First-principles data

At the r²SCAN+rVV10 level, the PbTe3 (100) surface [P4/nmm, No. 129] (slab thickness = 8.9 Å) (remark: doubtful: it includes the strain energy of another functional's geometry) shows a surface energy of 0.33 J/m2.

According to r²SCAN+rVV10, the SrCuCo2F8 (010) surface [Cmmm, No. 65] (slab thickness = 10.8 Å) has a surface energy of 0.51 J/m2.

At the r²SCAN+SOC level, the Mg3ZrPt2 (110) surface [Pmc2_1, No. 26] (slab thickness = 7.4 Å) (remark: doubtful: it includes the strain energy of another functional's geometry) shows a surface energy of 1.49 J/m2.

At the DFT-HSE06 level, the LaFeAl4 (001) surface [Pmma, No. 51] (slab thickness = 6.9 Å) (remark: doubtful: it includes the strain energy of another functional's geometry) shows a surface energy of 0.74 J/m2.